DFT results

Compound	Symmetry	System	Method	Remark	E_f [eV]
chalcopyrite silver indium diselenide	I-42d	neutral vacancy on the In sublattice, 32-atom simulation cell, with respect to the elemental phases	PBE+D3(BJ)	doubtful: it includes the strain energy of another functional's geometry	3.38